First-principles data

| Compound | Space group | Case | Method | Remark | Result | experiment |
|---|---|---|---|---|---|---|
| GaIn3S2Se2 | P3m1 | neutral vacancy on the indium sublattice (site 2 of 3), under +1.5% of biaxial strain in the (0001) plane, 32-atom cell, from the pure elements | PBE+D3 | doubtful: it includes the strain energy of another functional's geometry | energy of formation 2.60 eV | - |
| NiRuSi4 | P4/mmm | (101) slab, 9.6 Å film | DFT (PBE) | - | calculated energy gap 0.00 eV | - |
| orthorhombic tridymite (O2Si) | C2221 | (110) slab, 13.1 Å film | HSE06@PBE | - | electron affinity (EA) 4.14 eV | O2Si (amorphous): electron affinity = 0.9 eV (300 K, approximate) |
| wurtzite GeSi | - | - | SCAN | - | calculated direct band gap 0.773 eV | - |
| CuIn2PS2 | I-4m2 | (100) slab, 4.0 Å film | PBE+D3(BJ) | - | electron affinity (EA) 3.98 eV | - |
| PtNiSi2 | Pmn21 | - | r2SCAN meta-GGA | - | D(E) averaged from about 0.4 eV below to about 0.4 eV above EF 0.265 states/eV per atom | - |
| GeMn2Si | P21 | (100) slab, 13.7 Å film | DFT-LDA | doubtful: it includes the strain energy of another functional's geometry | E_surf 2.17 J m⁻² | - |
| baddeleyite-type HfO2 | - | (001) slab, 10.6 Å film | DFT (PBE) | - | average nearest-neighbor distance 2.005 Å; slab thickness between the outermost nuclei 10.03 Å; minimum interatomic distance 1.974 Å | - |
| Ge2HfO16SiSn4 | Fmmm | neutral vacancy on the tin sublattice (site 1 of 2), 24-atom cell | DFT (PBEsol) | - | total spin moment per cell 4 Bohr magnetons; maximum spin magnetic moment on a single atom 0.461 Bohr magnetons | - |
| GeSi4Sn3 | R3 | - | SevenNet-0 (machine-learned potential) | - | cell volume per atom 24.1 Å3/atom | - |
| HfO8Si2Sn | I-4m2 | neutral vacancy on the oxygen sublattice (3-fold site), 36-atom cell, from the pure elements | DFT-LDA | doubtful: it includes the strain energy of another functional's geometry | energy of formation 5.67 eV | - |
| N4NbTaZr2 | Pmm2 | substitutional bismuth on the niobium site, 1 in 4 | r2SCAN meta-GGA | - | lattice constant a 3.107 Å; cell length b 5.575 Å; lattice constant c 5.373 Å; mean dopant-site bond length (CN = 6) 2.412 Å; relative change in volume per atom 2.952 % | - |
| Al2MgO4 spinel | - | - | DFT (PBE) | - | theoretical density 3.471 g cm⁻³; average nearest-neighbor distance 1.941 Å; lattice constant a 8.166 Å; average distance from Mg to its 4 nearest neighbors 1.959 Å | density = 3.58 g/cm³ (293 K), a = 8.081 Å (spinel, single crystal, 298 K, synthetic, flux grown) |
| Au4Cu3PdSn4 | C2/m | neutral tin-on-copper antisite defect (site 1 of 3), 36-atom cell | r2SCAN meta-GGA | - | average outward relaxation of the first-neighbor shell around the defect 0.113 Å; largest displacement magnitude among host-lattice atoms 0.195 Å | - |
| rutile O2Ti | - | (001) slab, 4.4 Å film | r2SCAN meta-GGA | - | calculated direct band gap 1.831 eV | bulk O2Ti (rutile, P42/mnm): smallest direct gap = 3.2 eV |
| PbSnSeS | - | sheet | PW91 | doubtful | ionization potential 3.92 eV | - |
| AlN2Sc | R3m | (11-20) slab, 9.7 Å film | vdW-DF-cx | doubtful: it includes the strain energy of another functional's geometry | E_surf 1.78 J m⁻² | - |
| orthorhombic La2O7Ti2 | Cmc21 | substitutional nitrogen on the oxygen site (site 2 of 7), 7.14% N | DFT (PBEsol) | - | total spin moment per cell 1 Bohr magnetons; maximum spin magnetic moment on a single atom 0.524 Bohr magnetons | - |
| FePS3 | C2/m | atomically thin sheet, 2 layers | rev-vdW-DF2 | - | cleavage energy 0.33 J m⁻² | - |
| Co2Fe | - | slab model of the (0001) surface, about 12 Å thick ({111} on the underlying cubic axes) | DFT (PBE) | - | D(E) averaged from about 0.2 eV below to about 0.2 eV above EF 1.262 states/eV per atom; spin polarization near the Fermi level -73.46 %; maximum spin magnetic moment on a single atom 2.511 Bohr magnetons | - |
| HfO5W | Pm | neutral tungsten self-interstitial, 28-atom cell, from the pure elements | DFT (PBEsol) | - | energy of formation 1.90 eV | - |
| Al3SiSnY2 | Cm | - | DFT (PBEsol) | without LO-TO splitting | top zone-centre optical mode 328 cm-1 | - |
| MgO2Zn | C2/m | neutral vacancy on the zinc sublattice (site 1 of 2), 24-atom cell | DFT (PBEsol) | - | calculated largest Eg near the Fermi energy 2.378 eV; calculated HOMO-LUMO gap 0.000 eV | Mg0.5Zn0.5O (alloy): band gap = 4.5 eV (film, metastable solid solution) |
| Zn3CdO4 | P-43m | - | SevenNet-0 (machine-learned potential) | - | enthalpy of formation -1.34 eV per atom | - |